With r2SCAN+D4, we obtain for NH<sub>4</sub>HPCl<sub>3</sub> in P2<sub>1</sub>, #4 a mass per unit volume of 1.65 g/cm³ and a signed distance to the hull of all other phases (positive above) of 36 meV atom⁻¹.

Calculations on CsPt<sub>3</sub>Pb in Cmcm, #63 with DFT-r2SCAN yield a mass per unit volume of 10.89 g/cm³, a cohesion energy of 4.29 eV per atom and a total density of states (TDOS) at E<sub>F</sub> of 0.65 per eV per atom.

With DFT-r2SCAN, we obtain for Ba<sub>3</sub>UO<sub>6</sub> in Fm-3m, #225 a mass per unit volume of 6.45 g/cm³, a signed distance to the hull of all other phases (positive above) of 147 meV atom⁻¹ and a cohesion energy of 6.01 eV per atom.

With r2SCAN+rVV10, we obtain for RbHg2Br5 in I4/mcm (no spin) a mass per unit volume of 5.29 g/cm³ and a cohesion energy of 2.08 eV per atom.